Task: estimate the harmonic transition-state theory on r2SCAN+rVV10//rev-vdW-DF2 result for scission of surface-bound CCCO into surface-bound C2 and CO on Ru(10-15) (remark: the same calculation in rev-vdW-DF2 missed its lab check on barriers).
Answer: log₁₀ of the forward rate constant kf (s⁻¹) at 200 °C 11.1, log₁₀ of the forward rate constant kf (s⁻¹) at 300 °C 11.5, log₁₀ of the forward rate constant kf (s⁻¹) at 400 °C 11.7 and log10 of the reverse reaction rate per site in s⁻¹ at unit coverages and 300 °C 0.7